Calculated properties

Calculations on NaReO4 (I41/a) with r2SCAN+rVV10 yield a calculated E_gap of 3.97 eV.